First-principles data

a free-standing (110) film of 7 cation layers cut from cubic (Fm-3m) HfO2 (bare, held to its symmetry) was studied in r2SCAN+rVV10 (remark: not checked against measurements; keeps its phase only while its symmetry is held), where its surface stress along the cell's 5.04 Å edge (positive if tensile) equals -2.29 N/m, its surface stress perpendicular to the cell's 5.04 Å edge (positive if tensile) equals 6.67 N/m and its magnitude of the shear surface stress along the cell's 5.04 Å edge equals 0.02 N/m.
Within r2SCAN+rVV10, a Pca2_1 Hf<sub>0.5</sub>Zr<sub>0.5</sub>O<sub>2</sub> (100) slab in vacuum (6 cation layers) ([001] polar axis, Hf and Zr on alternating atomic planes, H<sub>2</sub>O adsorbed on both surfaces at 4 per 26 Å² each) (remark: not checked against measurements) is found to have a surface stress along the cell's 5.04 Å edge (positive if tensile) of -0.04 N/m, a surface stress perpendicular to the cell's 5.04 Å edge (positive if tensile) of -1.88 N/m and a magnitude of the shear surface stress along the cell's 5.04 Å edge of 0.39 N/m.